Simulation summary

We ran DFT (PBE) on Cs6I2Sn (P4/mnc) and found that its density is 2.57 g/cm³, its energy above competing phases is 165 meV/atom, its cohesive energy is 1.73 eV/atom and its states at Fermi level is 0.38 per eV per atom.
We ran DFT (r2SCAN) on Ti3Ni4Be5 (C2/m) and found that its density is 5.40 g/cm³, its cohesive energy is 4.67 eV/atom and its states at Fermi level is 0.72 per eV per atom.
When CdNiSnSr6 (Immm) is calculated with DFT (r2SCAN), the density is 4.05 g/cm³, the energy above competing phases is 86 meV/atom, the cohesive energy is 2.44 eV/atom and the states at Fermi level is 0.59 per eV per atom.
We ran r2SCAN+U on CrMgO4V (Imma) and found that its density is 4.31 g/cm³ and its energy above competing phases is 4 meV/atom.
We ran DFT (r2SCAN) on F6NaV2 (C2/m) and found that its density is 3.44 g/cm³, its energy above competing phases is 13 meV/atom and its cohesive energy is 4.92 eV/atom.
We ran DFT (r2SCAN) on B2Be3Os (R3m) and found that its density is 8.34 g/cm³, its cohesive energy is 5.24 eV/atom and its states at Fermi level is 0.09 per eV per atom.
We ran DFT (r2SCAN) on TaRh3B (Pm-3m) and found that its density is 12.35 g/cm³, its cohesive energy is 6.39 eV/atom and its states at Fermi level is 1.02 per eV per atom.
When AuCuSr (P-6m2) is calculated with DFT (r2SCAN), the density is 8.11 g/cm³, the energy above competing phases is 62 meV/atom, the cohesive energy is 3.52 eV/atom and the states at Fermi level is 0.34 per eV per atom.
When Al2GaOs (P42/mnm) (NM calculation) is calculated with DFT (PBE), the density is 7.22 g/cm³ and the cohesive energy is 4.85 eV/atom.
When Ni3S4Tl2 (Fddd) is calculated with DFT (PBE), the density is 6.06 g/cm³, the energy above competing phases is -17 meV/atom and the cohesive energy is 3.79 eV/atom.
When CoMoO6Te (P21212) is calculated with r2SCAN+rVV10, the density is 5.40 g/cm³, the energy above competing phases is 34 meV/atom and the cohesive energy is 4.99 eV/atom.
When LuCmO3 (R-3) is calculated with DFT (r2SCAN), the density is 10.53 g/cm³, the energy above competing phases is 53 meV/atom and the cohesive energy is 6.96 eV/atom.
We ran DFT (r2SCAN) on ClLuO (P4/nmm) and found that its density is 7.74 g/cm³ and its cohesive energy is 6.10 eV/atom.
When Y3Al (Pm-3m) is calculated with DFT (PBE), the density is 4.46 g/cm³, the energy above competing phases is 51 meV/atom, the cohesive energy is 4.19 eV/atom and the states at Fermi level is 1.30 per eV per atom.
When Lu2Ni12Si5 (R-3m) is calculated with DFT (r2SCAN), the density is 8.54 g/cm³, the energy above competing phases is 164 meV/atom, the cohesive energy is 5.08 eV/atom and the states at Fermi level is 0.59 per eV per atom.
We ran r2SCAN+D4 on ClI2PS (Pnma) and found that its density is 3.23 g/cm³ and its energy above competing phases is 18 meV/atom.
We ran DFT (PBE) on SmNi2Ge2 (I4/mmm) and found that its density is 8.21 g/cm³ and its states at Fermi level is 0.69 per eV per atom.
When Cl2Zn (R-3m) is calculated with DFT (r2SCAN), the density is 3.40 g/cm³, the energy above competing phases is 35 meV/atom and the cohesive energy is 2.70 eV/atom. Measurements on Cl2Zn (phase not stated) find a cohesive energy of 789.14 kJ/mol (standard enthalpy of atomisation at 298 K). Measurements on Cl2Zn (tetragonal) find a density of 2.91 g/cm³ (298 K).
We ran DFT (PBE) on BBeIr2Y (Fdd2) and found that its density is 10.67 g/cm³, its cohesive energy is 6.46 eV/atom and its states at Fermi level is 0.21 per eV per atom.
When Al2H8Mg (P1) (NM calculation) is calculated with vdW-DF-cx, the density is 1.32 g/cm³. Experimentally, Al2H8Mg (P-3m1) has a density of 1.1 g/cm³.
When K2MgPb (Cmcm) is calculated with DFT (r2SCAN), the density is 3.22 g/cm³ and the cohesive energy is 1.80 eV/atom.
When PbCuI3 (R-3) is calculated with r2SCAN+rVV10, the density is 5.92 g/cm³, the energy above competing phases is 42 meV/atom and the cohesive energy is 2.79 eV/atom.
We ran DFT (PBE) on As4BaBe4Cs (P4/mmm) and found that its density is 4.78 g/cm³, its energy above competing phases is -2 meV/atom, its cohesive energy is 3.40 eV/atom and its states at Fermi level is 0.23 per eV per atom.
We ran r2SCAN+rVV10 on ClNbO2 (I4) (NM calculation) and found that its density is 3.37 g/cm³ and its cohesive energy is 5.87 eV/atom.